Task: estimate the DFT-r2SCAN result for BaCuS5Th2 [I4/mcm].
Answer: formation energy -2.01 eV/atom

Q: What does DFT-r2SCAN give for Li2BaSn2N4 [C2/m]?
A: The formation energy is -0.39 eV/atom.

Q: What does DFT-r2SCAN give for Bi2K2LaLi [P-4m2]?
A: The formation energy is -0.78 eV/atom.

Task: estimate the DFT-r2SCAN result for CuIKO5 [C2/c].
Answer: formation energy -0.75 eV/atom

Task: estimate the DFT-r2SCAN result for Al2NbTi [P4/mmm].
Answer: formation energy -0.43 eV/atom

Task: estimate the r²SCAN+rVV10 result for PaTe4Tl3 [I-43m].
Answer: formation energy -0.42 eV/atom

Q: What does DFT-r2SCAN give for CoB2 [P6/mmm]?
A: The formation energy is 0.08 eV/atom.

Q: What does r²SCAN+D4 give for Bi2Ge2PoTe4 [R3m]?
A: The formation energy is -0.12 eV/atom.

Task: estimate the DFT-HSE06 result for B-type Ho2O3.
Answer: formation energy -3.70 eV/atom
In experiments on Ho2O3 (Ia-3), the formation enthalpy is -1883.4 kJ/mol.

Task: estimate the DFT-r2SCAN result for BiF6KTl2 [Fm-3m].
Answer: formation energy -2.32 eV/atom

Q: What does r²SCAN+U give for vanadomalayaite (CaO5SiV)?
A: The formation energy is -3.06 eV/atom.

Q: What does DFT-PBE give for BaCaDy2Se4S [Cmc21]?
A: The formation energy is -2.01 eV/atom.

Q: What does DFT-PBE give for NiTa2Te2 [P2/m]?
A: The formation energy is -0.26 eV/atom.

Task: estimate the r²SCAN+U result for BaCo2O5Y [P4/mmm].
Answer: formation energy -2.38 eV/atom

Task: estimate the HSEsol result for ZrICl [Pnma].
Answer: formation energy -1.46 eV/atom

Q: What does rev-vdW-DF2 give for TlCl3 [C2/m]?
A: The formation energy is -0.80 eV/atom.
As measured, it has a formation enthalpy of -315.2 kJ/mol (298 K).

Task: estimate the r²SCAN+rVV10 result for SrMn2O4 [P21/m].
Answer: formation energy -2.44 eV/atom

Q: What does r²SCAN+rVV10 give for AlF4H3O [C2/m]?
A: The formation energy is -2.48 eV/atom.

Task: estimate the DFT-PBEsol result for hexagonal YPdAl [P-62m].
Answer: formation energy -0.89 eV/atom

Task: estimate the r²SCAN+U result for F3Mn [C2/c].
Answer: formation energy -2.77 eV/atom
Experiment gives it a formation enthalpy of -261 kcal/mol, or -2.83 eV/atom (298.15 K).

Task: estimate the r²SCAN+rVV10 result for S4SiSr2 [P21].
Answer: formation energy -1.84 eV/atom

Q: What does DFT-r2SCAN give for Co2VSi [Fm-3m] (no spin)?
A: The formation energy is -0.26 eV/atom.

Task: estimate the r²SCAN+U result for Na2Ni3O6(O2) [P-1].
Answer: formation energy -0.98 eV/atom

Q: What does DFT-r2SCAN give for Cu2F5K [C2/c]?
A: The formation energy is -2.15 eV/atom.

Task: estimate the r²SCAN+rVV10 result for Ba3LaSb3 [R3c].
Answer: formation energy -1.40 eV/atom

Task: estimate the DFT-r2SCAN result for CoFe2Se4 [I-4].
Answer: formation energy -0.31 eV/atom

Task: estimate the DFT-r2SCAN result for Mn2Se3 [Immm].
Answer: formation energy -0.72 eV/atom

Task: estimate the DFT-r2SCAN result for B3ClO9Sr5 [C2221].
Answer: formation energy -3.08 eV/atom

Task: estimate the r²SCAN+rVV10 result for BiIO2Pb [P4/mmm].
Answer: formation energy -1.25 eV/atom

Task: estimate the DFT-r2SCAN result for Ac2BeO6Si [Fm-3m].
Answer: formation energy -3.22 eV/atom

Q: What does DFT-r2SCAN give for As2HgK2 [Pbcn]?
A: The formation energy is -0.41 eV/atom.

Q: What does DFT-PBE give for Bi2Cs6Hg [Fm-3m]?
A: The formation energy is -0.08 eV/atom.